1. amorphous SiO2 with 4.1 OH per nm², F atom (bonded to Ta; F-Ta 1.87 Å; one of 4 alike) of intact adsorbed TaF5, coverage 0.69 per nm²: r2SCAN+rVV10 (remark: one small patch, and a learned potential made the glass; the surface is metastable, as it has a lower form) perpendicular height above the outermost heavy atom of the adsorbate-free substrate 2.3 Å
2. Ru(0001), with a full layer of H in fcc hollows, F atom (in C4HF6; bonded to C; F-C 1.31 Å; one of 2 alike) of reacted hexafluorobutadiene (turned into C4HF6 (with H from the slab, on Ru)), coverage 0.99 per nm²: r2SCAN+rVV10 (remark: other products may be lower) perpendicular height above the outermost heavy atom of the adsorbate-free substrate 3.5 Å